First-principles data

[WC] tetragonal CuZrMg2 [I4/mmm]: calculated band gap = 0.00 eV
[SevenNet-l3i5 (machine-learned potential)] tetragonal MoV2Ge2 [P4/mbm], biaxial ε∥ = -1%, (110) plane (remark: doubtful: it relaxed to a cell whose proportions differ from the given one's by over 8%): energy relative to the unstrained cell = 2.367 meV/atom, mean in-plane stress, positive in tension = -2.560 GPa
[CHGNet 0.3.0 (machine-learned potential)] rhombohedral Ti2WZr2C5 [R-3m], at p = 4 GPa: volume = 11.2 Å³/atom
[r2SCAN+D4] tetragonal Bi2Ba5OSe [P4/mmm] (remark: doubtful: it includes the strain energy of another functional's geometry): formation energy = -1.81 eV/atom
[r2SCAN+D3(BJ)] trigonal Sn5SSe9 [P3m1]: density = 5.699 g/cm³, mean distance to the nearest neighbour = 2.694 Å, lattice constant a = 3.808 Å, lattice constant c = 31.00 Å, mean distance from the Sn site to its 6 nearest neighbours = 2.697 Å
[vdW-DF3-opt2] ZnTeSe2 [C2/m], on the lattice of HgTeSe2 (remark: doubtful: the gap is so narrow that the bands may be crossed or inverted): calculated smallest direct gap = 0.155 eV
[r2SCAN] monoclinic V3Te2Se2 [C2/m], spin-unpolarized: volume = 19.7 Å³/atom
[LDA] trigonal Cu2SnIn [P-3m1], P-3m1 configuration, 25% heteroatomic pairs: density of states within about 0.4 eV of the Fermi level = 0.344 states/eV per atom, energy relative to the P-3m1 order with 50% unlike pairs = 5.543 meV/atom
[sX-LDA] KVS2O8 [C2/m]: largest spin moment on one atom = 1.929 μB
[MS-B86bl] monoclinic Ge2SnTe4 [C2/m], biaxial ε∥ = -1.6%, (001) plane: density of states within about 0.2 eV of the Fermi level = 0.394 states/eV per atom
[LDA] cubic BaKP [F-43m], biaxial ε∥ = -2.4%, (110) plane (remark: doubtful): hole mass (harmonic mean over directions) = 1.074 m_e
[PET-OMAD-S+D3(BJ) (machine-learned potential)] trigonal BeHgMgS3 [P3m1]: bulk modulus = 68 GPa
[LDA] trigonal IrCa6O [P-31m] (remark: doubtful: the average over energy may be far from the value at the Fermi level itself, and can even change the other way): density of states within about 0.2 eV of the Fermi level = 0.646 states/eV per atom
[PBEsol] monoclinic Sn2Zn2Au2Sc3 [Cm]: density of states within about 0.2 eV of the Fermi level = 0.567 states/eV per atom, shear modulus (Hill average) = 44.23 GPa, Young's modulus (Hill average) = 114.7 GPa, Poisson's ratio (Hill average) = 0.297, longitudinal speed of sound in a polycrystal = 4.206 km/s, transverse speed of sound in a polycrystal = 2.261 km/s
[rev-vdW-DF2] monoclinic Ge2ZrF8 [C2/m]: hole mass (harmonic mean over directions) = 1.543 m_e
[PET-MAD-S 1.6 (machine-learned potential)] hexagonal CuZr6P2 [P-62m]: formation energy = -0.82 eV/atom